Computed values

According to r²SCAN+rVV10, BiScSe2 in R-3m has an elastic shear modulus of 18.2 GPa, a Young's modulus of 49.4 GPa, a ν of 0.36, a mass per unit volume of 6.29 g/cm^3, a B of 54.2 GPa and an A^U of 6.9. At the r2SCAN level, Pt3Rh3V2 in Pm shows an elastic shear modulus of 107 GPa, a Young's modulus of 282 GPa, a ν of 0.32, a mass per unit volume of 14.7 g/cm^3, a B of 259 GPa and an A^U of 0.14. At the r2SCAN level, Cu3PdY4 in Pmm2 shows an elastic shear modulus of 21.4 GPa, a Young's modulus of 58.6 GPa, a ν of 0.37, a mass per unit volume of 6.22 g/cm^3, a B of 74.5 GPa and an A^U of 0.75. According to r2SCAN, monoclinic scandium oxyfluoride has an elastic shear modulus of 69.1 GPa, a Young's modulus of 181 GPa, a ν of 0.31, a mass per unit volume of 3.87 g/cm^3, a B of 154 GPa and an A^U of 0.88. According to r2SCAN, Br3Li13N10P4 in Fm-3m has an elastic shear modulus of 41.0 GPa, a Young's modulus of 103 GPa, a ν of 0.25, a mass per unit volume of 2.88 g/cm^3, a B of 69.0 GPa and an A^U of 1.6. According to r2SCAN, Hf2O9Sr3Ti in P-3m1 has an elastic shear modulus of 102 GPa, a Young's modulus of 256 GPa, a ν of 0.26, a mass per unit volume of 6.78 g/cm^3, a B of 179 GPa and an A^U of 0.08. According to r2SCAN, B2CeRu in Pnma has an elastic shear modulus of 91.4 GPa, a Young's modulus of 236 GPa, a ν of 0.29, a mass per unit volume of 8.52 g/cm^3, a B of 190 GPa and an A^U of 1.2. According to r2SCAN, Ag3MgZn8 in P3m1 has an elastic shear modulus of 47.5 GPa, a Young's modulus of 122 GPa, a ν of 0.28, a mass per unit volume of 7.92 g/cm^3, a B of 93.7 GPa and an A^U of 0.24. According to r2SCAN, IrRh3Y4 in P4/mmm has an elastic shear modulus of 37.6 GPa, a Young's modulus of 102 GPa, a ν of 0.36, a mass per unit volume of 8.92 g/cm^3, a B of 122 GPa and an A^U of 0.09. At the r²SCAN+U level, GaMnNbO6 in P4_2nm shows an elastic shear modulus of 113 GPa, a Young's modulus of 292 GPa, a ν of 0.29, a mass per unit volume of 5.61 g/cm^3, a B of 227 GPa and an A^U of 1.3. At the r2SCAN level, ordered Hf0.5Zr0.5Fe2 in F-43m shows an elastic shear modulus of 90.7 GPa, a Young's modulus of 225 GPa, a ν of 0.24, a mass per unit volume of 9.29 g/cm^3, a B of 144 GPa and an A^U of 0.11. According to r²SCAN+rVV10, C10H8CdN2O2S2 in P2_1/c has an elastic shear modulus of 6.2 GPa, a Young's modulus of 16.5 GPa, a ν of 0.34, a mass per unit volume of 2.17 g/cm^3, a B of 16.7 GPa and an A^U of 2.0. At the r2SCAN level, Mn2TaZr in P4/mmm shows an elastic shear modulus of 80.1 GPa, a Young's modulus of 211 GPa, a ν of 0.32, a mass per unit volume of 10.5 g/cm^3, a B of 190 GPa and an A^U of 0.80. At the r2SCAN level, orthorhombic Ni3Sb shows an elastic shear modulus of 57.8 GPa, a Young's modulus of 157 GPa, a ν of 0.36, a mass per unit volume of 9.87 g/cm^3, a B of 189 GPa and an A^U of 0.33. According to r2SCAN, Al3La2Mn in R-3m has an elastic shear modulus of 46.4 GPa, a Young's modulus of 113 GPa, a ν of 0.21, a mass per unit volume of 5.12 g/cm^3, a B of 65.1 GPa and an A^U of 0.05. According to r2SCAN, ordered TiGe0.5Si0.5 in P2_1/m has an elastic shear modulus of 91.6 GPa, a Young's modulus of 227 GPa, a ν of 0.24, a mass per unit volume of 5.32 g/cm^3, a B of 145 GPa and an A^U of 0.39. According to r2SCAN, LaSnGe2 in P4/mmm has an elastic shear modulus of 35.4 GPa, a Young's modulus of 90.4 GPa, a ν of 0.28, a mass per unit volume of 7.03 g/cm^3, a B of 67.3 GPa and an A^U of 0.31. At the r2SCAN level, Heusler Co2SiTi shows an elastic shear modulus of 117 GPa, a Young's modulus of 298 GPa, a ν of 0.27, a mass per unit volume of 6.90 g/cm^3, a B of 218 GPa and an A^U of 0.33. According to r2SCAN, CoSc4 in I4_1/amd has an elastic shear modulus of 26.6 GPa, a Young's modulus of 70.0 GPa, a ν of 0.32, a mass per unit volume of 3.59 g/cm^3, a B of 64.0 GPa and an A^U of 0.10. In the lab, K2SnBr6 (phase not stated) shows a density of 3.78 g/cm³ and a bulk modulus of 12.5 GPa. At the r²SCAN+rVV10 level, monoclinic potassium hexabromostannate shows an elastic shear modulus of 5.9 GPa, a Young's modulus of 15.7 GPa, a ν of 0.33, a mass per unit volume of 3.90 g/cm^3, a B of 15.3 GPa and an A^U of 1.1. At the r2SCAN level, Y2AuGa3 in Cm shows an elastic shear modulus of 52.4 GPa, a Young's modulus of 132 GPa, a ν of 0.25, a mass per unit volume of 7.94 g/cm^3, a B of 87.0 GPa and an A^U of 0.29. According to r2SCAN, MgNi4Si2 in I4/mcm has an elastic shear modulus of 47.7 GPa, a Young's modulus of 131 GPa, a ν of 0.37, a mass per unit volume of 6.01 g/cm^3, a B of 169 GPa and an A^U of 1.2. As measured, ScCl3 (R-3) has a density of 2.39 g/cm³ (D0_5 type). At the r²SCAN+rVV10 level, ScCl3 (scandium chloride) in R-3 shows an elastic shear modulus of 9.7 GPa, a Young's modulus of 24.6 GPa, a ν of 0.26, a mass per unit volume of 2.46 g/cm^3, a B of 15.6 GPa and an A^U of 1.7. According to r2SCAN, Rh5Sr8 in Pm-3m has an elastic shear modulus of 14.0 GPa, a Young's modulus of 37.3 GPa, a ν of 0.34, a mass per unit volume of 5.29 g/cm^3, a B of 37.8 GPa and an A^U of 2.6.